First-principles data

Compound & Symmetry & lab value & Theory & Remark & Energy of formation [eV per atom] \\
\hline
HgBe$_{7}$S$_{5}$Se$_{3}$ & P3m1 & - & PET-OMat-S+D3(BJ) (machine-learned potential) & - & -0.8 \\
Ga$_{3}$AlP$_{2}$As$_{2}$ & R3m & - & r2SCAN+SOC & - & -0.5 \\
SnC$_{2}$N$_{2}$Se$_{2}$ & P$\bar{1}$ & - & rVV10 & - & 0.2 \\
Hf-Ta-Ni compound Hf$_{3}$TaNi$_{2}$ & Fmm2 & - & HSE06 & - & -0.2 \\
Hf2TiN & Immm & - & PET-OMat-S (machine-learned potential) & - & -0.9 \\
tin selenide (SnSe) & Cmc2$_{1}$ & SnSe (Pnma): formation enthalpy -88.6 kJ/mol & HSE06 & doubtful: it includes the strain energy of another functional's geometry & -0.4 \\
V-Pt-Ni compound VPtNi & P$\bar{6}$m2 & - & PBEsol & - & -0.4 \\
Ge$_{2}$As$_{2}$O & Cmc2$_{1}$ & - & r2SCAN+D3(BJ) & - & -0.4 \\
tantalum niobium silicide (TaNb$_{5}$Si$_{2}$) & P$\bar{4}$m2 & - & r²SCAN & - & -0.4 \\
Ta-W-Ru compound Ta$_{4}$WRu & P4/mmm & - & r²SCAN & - & -0.3 \\
K$_{4}$Ca$_{2}$Cd$_{2}$BiSb$_{3}$ & Fmm2 & - & PET-MAD-S 1.6 (machine-learned potential) & - & -0.8 \\
In$_{2}$STe$_{2}$ & Imm2 & - & WC & - & -0.3 \\